Simulation summary

- tetragonal Mg3IrAu2 (P4/mmm, no. 123): WC density of states within about 0.2 eV of the Fermi level 0.280 states/eV per atom
- triclinic Ni10SiGe (P-1, no. 2): r2SCAN-L density of states within about 0.4 eV of the Fermi level 1.145 states/eV per atom, spin polarisation near the Fermi level -28.10 %, largest spin moment on one atom 0.312 μB
- orthorhombic Zr2CrN3 (Immm, no. 71): optPBE-vdW net magnetic moment 0.40 μB per atom
- orthorhombic AcBr2I (Cmcm, no. 63), neutral bromine self-interstitial (Br_i), 24 atoms per supercell, pure elements as reference: SCAN (remark: doubtful: it includes the strain energy of another functional's geometry) formation energy 1.69 eV
- monoclinic Hf5TiN6 (P2/m, no. 10): BEEF-vdW density of states within about 0.4 eV of the Fermi level 0.345 states/eV per atom
- Ca3Rh (Pnma), (100) surface, 7.6 Å film: TM work function 2.74 eV
- tetragonal Mg3Sc4Hf (P4/mmm, no. 123), (110) face, t_film = 9.1 Å: HSE06 (remark: doubtful: it includes the strain energy of another functional's geometry) surface energy 1.19 J/m²
- tetragonal LiAgMoO4 (I-4, no. 82), (100) face, t_film = 5.0 Å: PBEsol surface energy 0.28 J/m²
- tetragonal BaZnIn3 (I4mm, no. 107), (100) face, t_film = 7.1 Å: HSE06 work function 3.60 eV
- monoclinic In2Te (C2/m, no. 12), (001) face, t_film = 12.6 Å: PBEsol density of states within about 0.2 eV of the Fermi level 0.250 states/eV per atom
- Bi5SbS3Te6, 2D sheet: HSE12s (remark: doubtful) electron affinity 4.40 eV
- tetragonal Li2MgCdBi2 (P-4m2, no. 115), silver incorporated on the magnesium sublattice (Ag_Mg), 1 out of 4: HSE06 calculated gap between filled and empty levels 0.000 eV